Formula, Symmetry, Functional, Density of states at the Fermi level [per eV per atom]
Y3Au2In9, "Immm, #71", DFT-r2SCAN, 0.30
Cu2AsS4, "I-42m, #121", DFT-r2SCAN, 0.81
Nd5Ir3, "P4/ncc, #130", DFT-r2SCAN, 0.71
BiIn2TeO8, Cmmm, DFT-r2SCAN, 0.11
1T-Ta2CS2, -, r2SCAN+rVV10, 0.26
VCo2Ni, "P4/mmm, #123", DFT-r2SCAN, 0.37
Hf2MoAl, P4/mmm, DFT-r2SCAN, 0.56
BaPt2Ga2, "Fddd, #70", DFT-r2SCAN, 0.26
CrRh3Se4, "P-43m, #215", DFT-r2SCAN, 0.45
ScAuZn2, "Fm-3m, #225", DFT-r2SCAN, 0.27
HfTa8Nb2, C2/m, DFT-r2SCAN, 1.34
LaAg2Al, Pnma, DFT-r2SCAN, 0.58
Y3MgIr2PdZn2, "Amm2, #38", DFT-r2SCAN, 0.63
HgMn4PaS8, R3m, DFT-r2SCAN, 0.30
Sc5Ni2Bi, "I4/mcm, #140", DFT-r2SCAN, 0.88
Ta2NbRh, "P4_2/mmc, #131", DFT-r2SCAN, 0.44
ZrTi2Se4, "C2/m, #12", DFT-r2SCAN, 0.38
Y6SbTe5, "C2/m, #12", r2SCAN+rVV10, 0.50
Ti5Si2Te, "I4/mcm, #140", DFT-r2SCAN, 0.68
Y6BiP3Se2, "C2/m, #12", DFT-r2SCAN, 0.32
Tb2Ni2In, "P4/mbm, #127", DFT-r2SCAN, 0.59
SrRh6Bi4, "P-6m2, #187", DFT-r2SCAN, 0.51
MgNi2Ga2, P4/mbm, DFT-r2SCAN, 0.28
ScAgGa, "C2/m, #12", DFT-r2SCAN, 0.45
Hf2Pd5Pt, "Pbam, #55", DFT-r2SCAN, 0.11
Hf3PdAl3, "Cmcm, #63", DFT-r2SCAN, 0.49
Mg2In6Ga, "C2/m, #12", DFT-r2SCAN, 0.38
HfPd5, "C2/m, #12", DFT-r2SCAN, 0.35
LaPdAuIn, "R3m, #160", DFT-r2SCAN, 0.61
La4FeSn, "P-1, #2", DFT-r2SCAN, 0.72
Ti2InC, R-3m, DFT-r2SCAN, 0.32
Ca2Pd3Ga4Al, "P-4m2, #115", DFT-r2SCAN, 0.44